r²SCAN+rVV10 predicts that the (11-20) surface plane of TiPdGe [P-6m2] (8.5-Å-thick slab) has a DOS within ~0.2 eV of EF of 0.703 states/eV per atom.

DFT (LDA) predicts that the (10-10) surface plane of Zr₃PtNi₂Zn₃ [P-62m] (18.0-Å-thick slab) has a DOS within ~0.2 eV of EF of 0.802 states/eV per atom.

DFT-HSE06 predicts that the (001) surface plane of AuAg [Pmma] (15.0-Å-thick slab) (remark: doubtful) has a DOS within ~0.2 eV of EF of 0.239 states/eV per atom.

DFT-PBEsol predicts that the (001) surface plane of MgScGa [Pnma] (8.3-Å-thick slab) has a DOS within ~0.2 eV of EF of 1.029 states/eV per atom.